DFT results

compound; system; method; remark; result
I4/mcm CoSn2(101) on Immm RbO(011); -; r²SCAN+rVV10 with HSE06 band edges; this method failed a lab check: a barrier's change between two metals on one substrate; "electron barrier 2.66 eV; hole barrier 0.84 eV"
1L ZrS2 in contact with RuO2(110); -; r²SCAN+rVV10; -; "unrelaxed work of separation 0.329 J/m²; spacing 2.411 Å; work function of the contact 5.525 eV; change of vacuum level on adding the sheet 0.079 eV"
ReTi/HfO2 interface; -; r²SCAN with HSE06 band edges; "a learned potential made the glass; doubtful"; hole barrier 4.202 eV
SrTiO3(110)/ScVO4(101) heterojunction; -; r²SCAN+rVV10 with HSE06 band edges; -; "valence offset (film less substrate) 0.33 eV; conduction offset (film less substrate) -0.47 eV"
PrB6(111)/Si(111) stack; -; r²SCAN+rVV10; -; shortest distance across 2.11 Å
CrO2(110)/CuGaSe2(101) stack; -; r²SCAN+rVV10; this method failed a lab check: work of separation; work of separation 1.16 J/m²
Ta(100) on Ba5Sb4(100); -; r²SCAN+rVV10 with HSE06 band edges; this method failed a lab check: a barrier's change between two metals on one substrate; "electron barrier 0.22 eV; hole barrier 0.49 eV"
ScNi2 on ZnO(000-1); -; r²SCAN with HSE06 band edges; this method failed its lab check; "electron barrier -0.15 eV; hole barrier 2.65 eV"
monolayer antimonene on Cu(110); -; r²SCAN+rVV10 with HSE06 band edges; this method failed a lab check: a barrier's change between two contacts, against spectra; "electron barrier 0.632 eV; hole barrier 0.838 eV"
CuGaSe2(110)/BeTe(110) heterojunction; -; r²SCAN+rVV10 with dielectric-dependent hybrid r²SCAN band edges; -; valence offset (film less substrate) 0.08 eV
InGaSb (In content 37.5%)/AlSb heterostructure on In0.3125Al0.6875Sb(001); -; HSE06 + spin-orbit coupling; -; "electron barrier from the first layer into the second 0.679 eV; hole barrier from the first layer into the second 0.415 eV; theoretical first layer's gap 0.231 eV; theoretical second layer's gap 1.325 eV"
LaP(100)/Na2Te(111) stack; -; r²SCAN+rVV10; -; "work of separation 0.58 J/m²; shortest distance across 2.80 Å; interface dipole 0.75 eV"
R32 Ni3Se2(01-12) on P63/mmc BaAgP(10-10); -; r²SCAN+rVV10 with HSE06 band edges; this method failed a lab check: a barrier's change between two metals on one substrate; "electron barrier 0.66 eV; hole barrier 0.08 eV"
Fm-3m Al(100) on F-43m TiPtGe(100); -; r²SCAN+rVV10 with HSE06 band edges; this method failed a lab check: a barrier's change between two metals on one substrate; "electron barrier 0.92 eV; hole barrier 0.59 eV"
F-43m GaN(110) on P-3m1 Hf2N2S(0001); -; r²SCAN+rVV10; -; "work of separation 1.96 J/m²; shortest distance across 1.96 Å; interface dipole -0.35 eV"
Al in place of Ga at the interface of Pt(311) on GaN(10-10); 2.02×10¹⁴ per cm²; DFT-r2SCAN; "an idealized interface; this method failed its lab check on Si and Ge"; "energy relative to the main interface site (in place of Ga, in the interior of GaN) 0.07 eV; energy relative to the main interface site (in place of Ga, in the sixth atomic layer of GaN) 0.06 eV; energy relative to the main interface site (in place of Ga, in the third atomic layer of GaN) 0.05 eV; energy relative to the main interface site (in place of Ga, in the second atomic layer of GaN) 0.00 eV; energy relative to the main interface site (in place of Ga, in the first atomic layer of GaN) 0.30 eV"
Ir3Si4(100) on InS(101); -; r²SCAN+rVV10 with HSE06 band edges; this method failed a lab check: a barrier's change between two metals on one substrate; "electron barrier 0.26 eV; hole barrier 1.63 eV"
Hf5Ge3/InGaP2(001) Schottky contact; -; r²SCAN with HSE06 band edges; this method failed its lab check; "electron barrier 0.87 eV; hole barrier 0.87 eV"
Mo(100) on In2O3(100); -; r²SCAN+rVV10 with HSE06 band edges; this method failed a lab check: a barrier's change between two metals on one substrate; "electron barrier -0.52 eV; hole barrier 3.12 eV"
Nb3Ga/CdSe(000-1) Schottky contact; -; DFT-r2SCAN; -; interface energy 0.13 J/m²
NbAu2/6H-SiC(000-1) Schottky contact; -; DFT-r2SCAN; -; interface energy 1.77 J/m²
Sb(01-15)/ZnSnO3(11-20) stack; -; r²SCAN+rVV10; -; "shortest distance across 2.06 Å; interface dipole -1.43 eV"
I4/mmm MoSi2(001) on P3221 CaIr2P2(10-10); -; r²SCAN+rVV10 with HSE06 band edges; this method failed a lab check: a barrier's change between two metals on one substrate; "electron barrier 0.44 eV; hole barrier 0.23 eV"
orthorhombic SrZrO3(010)/cubic CdSe(110) stack; -; r²SCAN+rVV10; -; "work of separation 0.60 J/m²; shortest distance across 2.22 Å; interface dipole -1.31 eV"